Calculated properties

Q: What does EAM (force field) give for Au₄PtFe in C2/m (remark: doubtful: the cell and its end members may not have kept one structure)?
A: The energy of mixing from FePt5 and FeAu5 in the C2/m structure is 94.28 meV/atom.